rev-vdW-DF2 gives W in place of one Ti atom 0.6 Å below the Si/Ti-terminated C54-TiSi2(131) surface (axes a < b < c) a nearest-neighbor W–Ti distance of 3.11 Å.